Task: estimate the one-shot HSE06 on r2SCAN+rVV10 orbitals and geometries result for a slab model of the monoclinic ZrO<sub>2</sub> (-111) surface (P21/c, free-standing, 6 cation layers) (bare, doped with 1 Al for Zr and 1 F for O per 44 Å² cell, dopants in the second cation layer) (remark: not checked against measurements).
Answer: incorporation energy per incorporated Al, from α-Al2O3 plus HF, with m-ZrO<sub>2</sub> and H<sub>2</sub>O as by-products 0.276 eV per Al

Task: estimate the LDA on r2SCAN+rVV10 geometries result for a slab model of the antipolar orthorhombic Pbca HfO<sub>2</sub> (001) surface (free-standing, 6 cation layers) (indexed on a 10.0 × 5.2 × 5.0 Å cell, bare, doped with 1 Al for Hf and 1 interstitial H per 52 Å² cell, dopants in the outermost cation layer) (remark: not checked against measurements).
Answer: Al solution energy with α-Al2O3 and H<sub>2</sub>O as reactants and monoclinic HfO<sub>2</sub> as product -1.142 eV per Al and vacuum-level step change ΔΔE_vac (doped minus undoped, dopant side minus opposite side) -0.94 eV